DFT results

| formula | case | functional | Al-O distance in the transition state (breaking bond) [Å] | magnitude of the transition state's imaginary frequency (rigid slab) [cm-1] | net Bader charge on the adsorbate in the transition state [e] | zero-point correction to the forward barrier [eV] |
|---|---|---|---|---|---|---|
| the reaction Al(acac)I2* → AlI2* + acac* on Al/Cu-terminated η2-CuAl(001) (axes b < c < a) | acac: acetylacetonate | rev-vdW-DF2 | 2.96 | 45 | -0.95 | -0.01 |